{"compound": "InP", "space_group": "F-43m", "system": "ordered alloy with S on 1 of 8 P sites, neutral In8P7S cell of symmetry F-43m, in shear on (111) along [11-2], other stresses relaxed", "method": "HSE06 on r2SCAN geometries", "remark": "on a coarse k-mesh that may miss the band edges", "energy gap Eg at the strain where the r2SCAN stress is largest (top of the filled states to bottom of the empty states, vanishing if the solute adds free electrons or holes) [eV]": 0.00}
{"compound": "Si", "space_group": "Fd-3m", "system": "cleavage on the (110) plane, cut between atomic planes 1.92 Å apart", "method": "r2SCAN", "remark": "on a k-mesh that may miss the band edges", "theoretical Eg (rigid opening δ = 0.15 Å) [eV]": 0.79, "theoretical Eg (rigid opening δ = 0.3 Å) [eV]": 0.75, "theoretical Eg (rigid opening δ = 0.45 Å) [eV]": 0.71, "theoretical Eg (rigid opening δ = 0.6 Å) [eV]": 0.61, "theoretical Eg (rigid opening δ = 0.72 Å) [eV]": 0.51, "theoretical Eg (rigid opening δ = 0.8 Å) [eV]": 0.43}
{"compound": "MgO", "space_group": "Fm-3m", "system": "in tension along [100], other stresses relaxed", "method": "r2SCAN", "remark": "on a k-mesh that may miss the band edges; past the first instability in r2SCAN", "theoretical energy gap Eg at tensile strain ε = 12.5% [eV]": 4.81, "theoretical energy gap Eg at tensile strain ε = 15% [eV]": 4.64, "theoretical energy gap Eg at tensile strain ε = 17.5% [eV]": 4.50, "theoretical energy gap Eg at tensile strain ε = 20% [eV]": 4.37, "theoretical energy gap Eg at tensile strain ε = 22.5% [eV]": 4.25}
{"compound": "Σ99 (557)[1-10] symmetric tilt grain boundary in diamond-cubic C", "method": "HSE06", "remark": "from thin grains and few k-points, so it can be tenths of an eV off; a lower structure may exist; the cell has a built-in field", "theoretical Eg [eV]": 5.46, "highest occupied level relative to the bulk valence band maximum [eV]": -0.27, "lowest empty level relative to the bulk CBM [eV]": -0.18}
{"compound": "AlN", "space_group": "P63mc", "system": "wurtzite, (10-10)[0001] shear, all other stress components relaxed", "method": "HSE06 on r2SCAN geometries", "remark": "past the first instability in r2SCAN; on a coarse k-mesh that may miss the band edges", "Eg at the highest stress reached with r2SCAN [eV]": 4.10}
{"compound": "GaN", "space_group": "P63mc", "system": "wurtzite-type, compressed along [0001] with transverse and shear stresses relaxed to zero", "method": "HSE06 on r2SCAN geometries", "remark": "on a coarse k-mesh that may miss the band edges", "Eg at the highest stress reached with r2SCAN [eV]": 3.24}
{"compound": "the Σ5 (001) twist grain boundary in diamond-cubic Ge", "method": "HSE06", "remark": "from thin grains and few k-points, so it can be tenths of an eV off", "theoretical Eg [eV]": 0.75, "highest occupied level relative to the bulk valence band maximum [eV]": -0.26, "lowest empty level relative to the bulk CBM [eV]": -0.22}
{"compound": "GaAs", "space_group": "F-43m", "system": "in tension along [110], other stresses relaxed", "method": "r2SCAN", "remark": "on a k-mesh that may miss the band edges", "theoretical energy gap Eg at tensile strain ε = 12.5% [eV]": 0.28, "theoretical energy gap Eg at tensile strain ε = 15% [eV]": 0.12, "theoretical energy gap Eg at tensile strain ε = 17.5% [eV]": 0.00, "theoretical energy gap Eg at tensile strain ε = 20% [eV]": 0.00, "theoretical energy gap Eg at tensile strain ε = 22.5% [eV]": 0.00, "theoretical energy gap Eg at tensile strain ε = 25% [eV]": 0.00}